compound & theory & shortest adsorbate-to-substrate C–Rh bond distance [Å] & shortest adsorbate-to-substrate O–Rh bond distance [Å] & d$_{max}$(C-C) within the adsorbate [Å] & d_C–O of the adsorbed species [Å] \\
\hline
CCHCHCHCHCO/Rh(111) & rev-vdW-DF2 & 1.97 & 2.11 & 1.47 & 1.28 \\